Calculated properties

Task: estimate the r²SCAN+rVV10 result for Co4ZnGa11 (space group P2/m).
Answer: elongation of the equilibrium crystal shape 1.05, Wulff shape flatness 1.036, Wulff-averaged surface energy 1.43 J/m2, formation energy at a particle size of 5 nm -0.023 eV per atom and sphericity of the Wulff shape 0.94

Q: What does r²SCAN+U give for Cs2CoO3 (space group Cmce)?
A: The elongation of the equilibrium crystal shape is 1.642, the Wulff shape flatness is 1.59, the area fraction of the dominant facet family in the Wulff shape is 49 %, the Wulff-averaged surface energy is 0.22 J/m2, the formation energy at a particle size of 5 nm is -1.350 eV per atom and the sphericity of the Wulff shape is 0.78.